When Si_Hf in monoclinic HfO₂ (charge +1, spin 1/2, about C1 symmetry, nucleus: Hf with 7 O at 2.05 to 2.23 Å, 2.19 Å from the atom with the most spin) is calculated with HSE06 hybrid DFT (remark: the isotropic part lacks core polarization), the principal ¹⁷⁷Hf hyperfine value (smallest in size) is -8.14 MHz, the principal ¹⁷⁷Hf hyperfine value (middle in size) is -8.83 MHz and the principal ¹⁷⁷Hf hyperfine value (largest in size) is -9.07 MHz.